Simulation summary

The (Sn<sub>Si</sub> + C<sub>O</sub>) complex in quartz (silicon dioxide) [P3<sub>2</sub>21] (charge -1, spin 1/2, about C1 symmetry, nucleus: O with 1 Si at 1.58 Å and 1 Sn at 1.96 Å, 3.31 Å from the atom with the most spin) was studied in HSE06, where its ¹⁷O HFC principal value A<sub>ii</sub> (lowest in magnitude) equals -7.18 MHz, its ¹⁷O A-tensor eigenvalue of intermediate magnitude equals -7.19 MHz, its ¹⁷O principal hyperfine coupling constant (largest in magnitude) equals -13.4 MHz and its core-polarization contribution to the ¹⁷O isotropic hyperfine coupling constant equals 1.37 MHz.
Within HSE06, the Fe<sub>i</sub> defect in monoclinic hafnia [P2<sub>1</sub>/c] (charge 0, spin 1, about C1 symmetry, nucleus: O with 3 Hf at 2.06 to 2.11 Å, 2.41 Å from the atom with the most spin) is found to have a ¹⁷O HFC principal value A<sub>ii</sub> (lowest in magnitude) of -8.58 MHz, a ¹⁷O A-tensor eigenvalue of intermediate magnitude of -9.13 MHz, a ¹⁷O principal hyperfine coupling constant (largest in magnitude) of -15.0 MHz and a core-polarization contribution to the ¹⁷O isotropic hyperfine coupling constant of 1.32 MHz.